- Cu2O(100) with a bridging OH density of 5.6 nm⁻², as a model of the native oxide on Cu, reaction C2H3O2* + H2O → AcOH + OH* at a full inhibitor layer of acetic acid (bound by AcOH + OH* → C2H3O2* + H2O; 5.6 per nm²), 1.43 nm² cell: r2SCAN+rVV10 (remark: the reference surface relaxed to a lower form) length of the new O-Cu bond in the product 1.84 Å